Calculated properties

Crystal  Theory  Result
Cmmm Nb5B6(010) on I23 Bi12GeO20(100)  r2SCAN+rVV10  shortest distance across 1.96 Å
Fm-3m Ag(111) on I4/m Ba2CaWO6(101), fit 3  r2SCAN+rVV10  shortest distance across 2.42 Å; interface dipole 2.55 eV
Th₃P₄(110) (I4̄3d)/SiO₂(011̄1) (P3₂21) junction  r2SCAN+rVV10  shortest distance across 2.15 Å
Pt(111) (Fm3̄m)/Hf₂N₂S(0001) (P3̄m1) junction  r2SCAN+rVV10  shortest distance across 2.09 Å; interface dipole 1.02 eV
P-3m1 Sb2Te(0001) on R-3m KLaO2(10-14), fit 2  r2SCAN+rVV10  shortest distance across 3.09 Å; interface dipole 0.800 eV
Pt(100) (Fm3̄m)/CaCN₂(011̄2) (R3̄m) junction  r2SCAN+rVV10  shortest distance across 2.09 Å; interface dipole 2.38 eV
I4/m XeIF7(112) on Pn-3m Cu2O(110)  r2SCAN+rVV10  shortest distance across 1.88 Å
Co(0001) (P6₃/mmc)/SrZnO₂(001) (Pnma) junction  r2SCAN+rVV10  shortest distance across 1.97 Å; interface dipole 1.58 eV
Imm2 Cu2GeTe3(010) on Pa-3 MgTe2(100)  r2SCAN+rVV10  shortest distance across 2.57 Å; interface dipole 0.0423 eV
Ta₂C(0001) (P3̄m1)/ZnS(100) (F4̄3m) junction, lattice match 2  r2SCAN+rVV10  shortest distance across 2.43 Å; interface dipole 1.26 eV
Pt₂Si(112) (I4/mmm)/Al₂TiO₅(010) (Cmcm) junction, lattice match 3  r2SCAN+rVV10  shortest distance across 1.76 Å; interface dipole 0.509 eV
VH₂(111) (Fm3̄m)/GaAs(111)B (F4̄3m) junction  r2SCAN+rVV10  shortest distance across 2.15 Å; interface dipole -1.16 eV
Pm-3m ScPt(110) on Pnma GeS(100)  r2SCAN+rVV10  shortest distance across 2.48 Å; interface dipole -0.524 eV
CaIn₂P₂(0001) (P6₃/mmc)/GaAs(111)A (F4̄3m) junction, lattice match 3  r2SCAN+rVV10  shortest distance across 2.66 Å
Au(100) (Fm3̄m)/SrZnO₂(101) (Pnma) junction, lattice match 2  r2SCAN+rVV10  shortest distance across 2.32 Å; interface dipole 1.24 eV
ScSe(100) (Fm3̄m)/TiNiSn(100) (F4̄3m) junction  r2SCAN+rVV10  shortest distance across 2.41 Å; interface dipole -0.479 eV
NdHg(110) (Pm3̄m)/ZrSe₂(0001) (P3̄m1) junction  r2SCAN+rVV10  shortest distance across 2.85 Å; interface dipole -1.82 eV
SmRh(110) (Pm3̄m)/Ba₃Nb₂O₈(011̄5) (R3̄m) junction  r2SCAN+rVV10  shortest distance across 2.18 Å; interface dipole 1.23 eV
MgAg(100) (Pm3̄m)/Ga₂O₃(011̄2) (R3̄c) junction  r2SCAN+rVV10  shortest distance across 1.91 Å; interface dipole -0.154 eV
P-31m Ta2N(10-10) on Pna21 CdP2(010)  r2SCAN+rVV10  shortest distance across 2.48 Å; interface dipole -0.280 eV
Ru(0001) (P6₃/mmc)/Sc₂O₂S(0001) (P6₃/mmc) junction  r2SCAN+rVV10  shortest distance across 2.18 Å; interface dipole 1.22 eV
Nb₅Te₄(110) (I4/m)/BaTiO₃(210) (P4mm) junction  r2SCAN+rVV10  shortest distance across 1.85 Å; interface dipole 0.834 eV
Au(100) (Fm3̄m)/CuScO₂(112̄0) (P6₃/mmc) junction, lattice match 2  r2SCAN+rVV10  shortest distance across 2.51 Å; interface dipole 1.29 eV
LaTe(100) (Fm3̄m)/PbClF(001) (P4/nmm) junction  r2SCAN+rVV10  shortest distance across 3.12 Å; interface dipole -0.867 eV